Co3PdNi4 (space group C2/m, no. 12) / SevenNet-0 (machine-learned potential) / bulk modulus 209 GPa
Nb5W2 (space group R-3m, no. 166) / PET-MAD-S 1.6 (machine-learned potential) / bulk modulus 144 GPa
Zr7Mn2 (space group C2/m) / PET-OMat-S (machine-learned potential) / bulk modulus 101 GPa
Sr2LuInTe4 (space group P2/m, no. 10) / DFT (r2SCAN) / bulk modulus 36 GPa
VCuSn2 (space group P4/mmm) / N12 (remark: not the ground state; doubtful) / bulk modulus 107 GPa
ZrFeGa5 (space group P4/mmm, no. 123) / PET-OMat-S (machine-learned potential) / bulk modulus 103 GPa
Ti5Mo4Cu (space group P4/mmm, no. 123) / EAM (force field) / bulk modulus 157 GPa
CaAg6Si2 (space group P4/mmm, no. 123) / PET-OMAD-S (machine-learned potential) / bulk modulus 94 GPa
Ag5Cu2 (space group I4/mmm, no. 139) / MACE-MPA-0 (machine-learned potential) / bulk modulus 90 GPa
P4Te3 (space group R-3m, no. 166) / DFT (r2SCAN) / bulk modulus 28 GPa
Rb2GeBr4 (space group I4/mmm), on the lattice of Cs2GeBr4 / PET-MAD-S 1.6 (machine-learned potential) / bulk modulus 12 GPa
Pt5Au (space group P-62m, no. 189) / SevenNet-l3i5 (machine-learned potential) / bulk modulus 199 GPa
Ta8Pt (space group I4/mmm, no. 139) / DFT-PBEsol / bulk modulus 222 GPa
Rh2Mg2Sn (space group P-3m1, no. 164) / DFT-PBEsol / bulk modulus 106 GPa
TaFeAs (space group P-62m, no. 189) / hybrid DFT (HSE06) (remark: doubtful: it relaxed to a cell whose proportions differ from the given one's by over 8%) / bulk modulus 155 GPa
Au8Sn3 (space group C2/m, no. 12) / DFT-PBEsol / bulk modulus 113 GPa
K2Mg2SbBi (space group P4mm, no. 99) / hybrid DFT (HSE06) / bulk modulus 23 GPa
Nb3Al2Mo3 (space group Immm, no. 71) / MACE-MPA-0 (machine-learned potential) / bulk modulus 197 GPa
CsZnCoH6 (space group P312, no. 149) / DFT-PBEsol / bulk modulus 39 GPa
Au2CuIn (space group P4/mmm, no. 123) / MACE-MPA-0 (machine-learned potential) / bulk modulus 105 GPa
Al (space group Pm-3n) / PET-MAD-S 1.6 (machine-learned potential) / bulk modulus 79 GPa [observed: Al (Fm-3m): bulk modulus 75.2 GPa (isothermal)]
SrIn2CdCl6 (space group R3) / PET-OMAD-S (machine-learned potential) / bulk modulus 22 GPa
LaRu3Ni2 (space group P6/mmm, no. 191) / MACE-MPA-0 (machine-learned potential) / bulk modulus 140 GPa
Nb2GeAs3 (space group P-4m2, no. 115) / DFT-PBEsol / bulk modulus 148 GPa